Calculated properties

formula  system  method  remark  equilibrium charge state with EF = E_VBM of Al0.25Ga0.75N [e]  stable charge state for the Fermi level at the Al0.25Ga0.75N conduction band minimum [e]
Al vacancy close to the Si3N4/Al0.25Ga0.75N interface for the two polar orientations of Al0.25Ga0.75N  site 3.2 Å inside Al0.25Ga0.75N from interface 1, where the metal face (0001) of Al0.25Ga0.75N meets Si3N4, with 4 N nearest neighbours  r2SCAN meta-GGA  one site in one model; shallow levels aren't counted; a nearby site is lower; a lower state of another sort isn't counted; the defect moves or rebonds away from this site  0.00  -3
substitutional S on the site of a threefold N with two Al and one Ga neighbours, near the SiO2/polar Al0.25Ga0.75N interface  in the Al0.25Ga0.75N, 1.0 Å away from interface 2 with SiO2, nitrogen face (000-1)  HSE06 hybrid DFT  one site in one model; shallow levels aren't counted; the defect moves or rebonds away from this site  2  0.00